Relaxed structures from a DFT study of an adlayer of atomic Cl on Al-terminated D023-ZrAl3(110)

They can include metastable forms and reference structures, such as a clean host or a free molecule. Learned potentials proposed many of the starting structures, and made any amorphous part.

A slab (Al66Cl18Zr18), relaxed in rev-vdW-DF2 with the first 48 atoms held:
102
Lattice="12.1265 0 0 -0.2084 12.1247 0 0 0 25" pbc="T T F"
Al 6.063 0 6
Al 0.993 1.01 6
Al 8.05 2.021 6
Al 2.979 3.031 6
Al 10.036 4.042 6
Al 4.966 5.052 6
Al -0.104 6.062 6
Al 6.952 7.073 6
Al 1.882 8.083 6
Al 8.938 9.094 6
Al 3.869 10.104 6
Al 10.925 11.114 6
Al 3.529 0.505 7.417
Zr 10.662 1.439 7.417
Zr 5.437 2.602 7.417
Al 0.444 3.537 7.417
Al 7.502 4.546 7.417
Zr 2.508 5.481 7.417
Zr 9.41 6.644 7.417
Al 4.416 7.579 7.417
Al 11.474 8.588 7.417
Zr 6.481 9.523 7.417
Zr 1.256 10.685 7.417
Al 8.389 11.62 7.417
Al 6.063 0 8.834
Al 0.993 1.01 8.834
Al 8.05 2.021 8.834
Al 2.979 3.031 8.834
Al 10.036 4.042 8.834
Al 4.966 5.052 8.834
Al -0.104 6.062 8.834
Al 6.952 7.073 8.834
Al 1.882 8.083 8.834
Al 8.938 9.094 8.834
Al 3.869 10.104 8.834
Al 10.925 11.114 8.834
Zr 3.451 0.581 10.25
Al 10.584 1.516 10.25
Al 5.515 2.525 10.25
Zr 0.522 3.46 10.25
Zr 7.423 4.623 10.25
Al 2.43 5.558 10.25
Al 9.488 6.567 10.25
Zr 4.495 7.502 10.25
Zr 11.396 8.665 10.25
Al 6.403 9.599 10.25
Al 1.334 10.608 10.25
Zr 8.467 11.543 10.25
Al 8.006 2.018 11.649
Al 10.026 4.057 11.62
Al 6.983 7.079 11.643
Al 1.828 8.067 11.616
Al 10.934 11.144 11.649
Al 6.033 0.026 11.734
Al 2.993 3.055 11.655
Al 11.997 6.021 11.711
Al 3.829 10.065 11.661
Al 1.012 1.06 11.776
Al 5.009 5.104 11.78
Al 8.987 9.136 11.777
Zr 10.623 1.472 13.046
Zr 6.488 9.496 13.006
Zr 5.409 2.632 13.109
Zr 2.53 5.478 13.084
Zr 9.359 6.676 13.127
Al 4.364 7.639 13.066
Zr 1.195 10.712 13.115
Al 3.442 0.591 13.191
Al 0.481 3.491 13.166
Al 11.405 8.662 13.25
Al 8.214 11.701 13.176
Al 7.41 4.635 13.292
Al 2.191 8.398 14.345
Al 10.294 4.333 14.36
Al 10.634 11.191 14.434
Al 2.894 3.103 14.505
Al 6.642 7.098 14.469
Cl 9.169 2.456 14.977
Cl 5.243 10.625 14.959
Cl 1.306 6.455 15.137
Al 5.379 0.838 15.253
Al 2.919 10.827 15.347
Al 11.112 6.868 15.479
Al 11.887 1.468 15.613
Al 7.778 9.544 15.563
Al 6.742 3.154 15.82
Cl 8.688 7.238 15.867
Cl 0.62 11.282 15.907
Al 3.795 4.974 16.275
Cl 1.714 2.435 16.365
Cl 5.475 6.518 16.401
Cl 9.675 10.537 16.38
Cl 11.128 4.758 16.482
Cl 2.937 8.919 16.57
Cl 7.079 0.929 16.756
Cl 3.852 0.145 16.94
Cl 7.925 4.307 17.19
Cl 11.598 8.044 17.202
Cl 4.881 3.316 17.368
Cl 6.846 9.513 17.513
Cl 11.005 1.44 17.57
Cl 2.578 5.61 17.907

A slab (Al66Cl18Zr18), relaxed in rev-vdW-DF2 with the first 48 atoms held:
102
Lattice="12.1265 0 0 -0.2084 12.1247 0 0 0 25" pbc="T T F"
Al 6.063 0 6
Al 0.993 1.01 6
Al 8.05 2.021 6
Al 2.979 3.031 6
Al 10.036 4.042 6
Al 4.966 5.052 6
Al -0.104 6.062 6
Al 6.952 7.073 6
Al 1.882 8.083 6
Al 8.938 9.094 6
Al 3.869 10.104 6
Al 10.925 11.114 6
Al 3.529 0.505 7.417
Zr 10.662 1.439 7.417
Zr 5.437 2.602 7.417
Al 0.444 3.537 7.417
Al 7.502 4.546 7.417
Zr 2.508 5.481 7.417
Zr 9.41 6.644 7.417
Al 4.416 7.579 7.417
Al 11.474 8.588 7.417
Zr 6.481 9.523 7.417
Zr 1.256 10.685 7.417
Al 8.389 11.62 7.417
Al 6.063 0 8.834
Al 0.993 1.01 8.834
Al 8.05 2.021 8.834
Al 2.979 3.031 8.834
Al 10.036 4.042 8.834
Al 4.966 5.052 8.834
Al -0.104 6.062 8.834
Al 6.952 7.073 8.834
Al 1.882 8.083 8.834
Al 8.938 9.094 8.834
Al 3.869 10.104 8.834
Al 10.925 11.114 8.834
Zr 3.451 0.581 10.25
Al 10.584 1.516 10.25
Al 5.515 2.525 10.25
Zr 0.522 3.46 10.25
Zr 7.423 4.623 10.25
Al 2.43 5.558 10.25
Al 9.488 6.567 10.25
Zr 4.495 7.502 10.25
Zr 11.396 8.665 10.25
Al 6.403 9.599 10.25
Al 1.334 10.608 10.25
Zr 8.467 11.543 10.25
Al 3 3.055 11.646
Al 6.974 7.096 11.646
Al 10.947 11.138 11.645
Al 0.994 0.99 11.709
Al 8.065 2.015 11.67
Al 4.967 5.031 11.709
Al -0.089 6.056 11.669
Al 8.94 9.072 11.709
Al 3.884 10.099 11.67
Al 9.997 3.995 11.839
Al 1.843 8.038 11.838
Al 5.816 12.079 11.838
Al 3.493 0.62 13.043
Al 0.533 3.312 13.002
Al 7.466 4.662 13.043
Al 4.508 7.353 13.003
Al 11.438 8.704 13.043
Al 8.482 11.394 13.002
Zr 10.616 1.373 13.128
Zr 5.493 2.642 13.117
Zr 2.463 5.415 13.129
Zr 9.467 6.683 13.116
Zr 6.436 9.456 13.129
Zr 1.313 10.725 13.117
Al 7.953 2.505 14.398
Al 3.146 2.78 14.432
Al 11.929 6.55 14.398
Al 7.118 6.821 14.431
Al 3.772 10.589 14.399
Al 11.091 10.863 14.431
Cl 8.803 0.455 15.012
Cl 0.649 4.497 15.011
Cl 4.623 8.539 15.013
Al 1.23 0.457 15.245
Al 5.202 4.498 15.246
Al 9.176 8.539 15.245
Cl 11.475 1.729 15.632
Cl 3.321 5.77 15.633
Cl 7.295 9.812 15.633
Al 5.855 1.532 15.995
Al 9.829 5.573 15.995
Al 1.674 9.613 15.995
Cl 8.64 3.564 16.322
Cl 0.486 7.604 16.324
Cl 4.458 11.648 16.323
Cl 2.37 2.159 16.446
Cl 6.343 6.199 16.446
Cl 10.317 10.241 16.445
Cl 5.163 3.37 17.289
Cl 9.136 7.411 17.29
Cl 0.983 11.454 17.288
Cl 7.168 0.875 17.618
Cl 11.143 4.914 17.617
Cl 2.986 8.958 17.617
